First-principles data

Calculations on the (110) face of metacinnabar (mercury sulfide) (film thickness 16.7 Å) with PBEsol+D3(BJ) yield a surface energy γ of 0.53 J m⁻².